DFT results

## lithium carbodiimide [I4/mmm, No. 139], (100) surface plane, d_slab = 7.4 Å
PBE0@PBE results
ionization energy: 6.16 eV

## 2H-WSSe, free-standing 2D crystal, 1-layer slab
PBE results
remark: doubtful
ionization energy: 5.00 eV